Calculated properties

When Ta2CTeS (space group P3m1) is calculated with HSE06, the calculated electronic band gap is 0.00 eV.